r2SCAN run on Ru₄TaTi₃ in I4/mmm finished: mean Bader basin volume (Ti) = 9.2 Å³, mean Bader basin volume (Ta) = 13.3 Å³, mean Bader basin volume (Ru) = 19.3 Å³
r2SCAN run on BaAu2GaSi in P4/nmm finished: mean Bader basin volume (Ba) = 24.4 Å³, mean Bader basin volume (Au) = 25.4 Å³, mean Bader basin volume (Ga) = 17.4 Å³, mean Bader basin volume (Si) = 17.0 Å³
r²SCAN+U run on WCrBaO₆ in C2 finished: mean Bader basin volume (Ba) = 25.4 Å³, mean Bader basin volume (Cr) = 6.9 Å³, mean Bader basin volume (W) = 8.7 Å³, mean Bader basin volume (O) = 15.0 Å³
r2SCAN run on Li₄P₂S₆ in P3̄m1 finished: mean Bader basin volume (Li) = 3.7 Å³, mean Bader basin volume (P) = 11.1 Å³, mean Bader basin volume (S) = 29.2 Å³
r²SCAN+rVV10 run on VNiSe₄ in P2/m finished: mean Bader basin volume (Ni) = 10.2 Å³, mean Bader basin volume (V) = 9.7 Å³, mean Bader basin volume (Se) = 25.5 Å³
r2SCAN run on Ba2Mo2N5 in C2/m finished: mean Bader basin volume (Ba) = 24.9 Å³, mean Bader basin volume (Mo) = 11.3 Å³, mean Bader basin volume (N) = 15.7 Å³
r²SCAN+rVV10 run on C₁₁H₁₀CrO₃ in P2₁/m finished: mean Bader basin volume (Cr) = 8.8 Å³, mean Bader basin volume (H) = 6.5 Å³, mean Bader basin volume (C) = 10.2 Å³, mean Bader basin volume (O) = 20.2 Å³
r²SCAN+rVV10 run on Bi₂Tl₃SbTe₆ in C2/m finished: mean Bader basin volume (Tl) = 31.3 Å³, mean Bader basin volume (Bi) = 27.1 Å³, mean Bader basin volume (Sb) = 25.8 Å³, mean Bader basin volume (Te) = 39.4 Å³
r²SCAN+U run on Fe₃TiP₆O₂₄ in R3 finished: mean Bader basin volume (Fe) = 7.4 Å³, mean Bader basin volume (Ti) = 6.7 Å³, mean Bader basin volume (P) = 2.8 Å³, mean Bader basin volume (O) = 16.4 Å³
r²SCAN+rVV10 run on 2H-NbSe₂ in P6₃/mmc finished: mean Bader basin volume (Nb) = 13.9 Å³, mean Bader basin volume (Se) = 26.6 Å³
r²SCAN+rVV10 run on In₂Rb₃I₅ in C2/m finished: mean Bader basin volume (Rb) = 30.3 Å³, mean Bader basin volume (In) = 33.9 Å³, mean Bader basin volume (I) = 58.7 Å³
r2SCAN run on Al₂NiCo in P4/mmm finished: mean Bader basin volume (Co) = 18.2 Å³, mean Bader basin volume (Ni) = 17.4 Å³, mean Bader basin volume (Al) = 5.4 Å³
r2SCAN run on In₅Cu₂Ti₄ in P2/m finished: mean Bader basin volume (Ti) = 12.5 Å³, mean Bader basin volume (Cu) = 16.6 Å³, mean Bader basin volume (In) = 23.7 Å³
r2SCAN run on Fe₂Sc₂GeSiC in Cm finished: mean Bader basin volume (Sc) = 10.7 Å³, mean Bader basin volume (Fe) = 12.4 Å³, mean Bader basin volume (Ge) = 21.3 Å³, mean Bader basin volume (Si) = 19.6 Å³, mean Bader basin volume (C) = 13.5 Å³
r²SCAN+rVV10 run on HgAg₂SCl₂ in Cmc2₁ finished: mean Bader basin volume (Ag) = 20.9 Å³, mean Bader basin volume (Hg) = 22.6 Å³, mean Bader basin volume (S) = 24.2 Å³, mean Bader basin volume (Cl) = 25.9 Å³
r2SCAN run on CuTlFr₂F₆ in Fm3̄m finished: mean Bader basin volume (Fr) = 36.1 Å³, mean Bader basin volume (Tl) = 25.1 Å³, mean Bader basin volume (Cu) = 7.2 Å³, mean Bader basin volume (F) = 14.3 Å³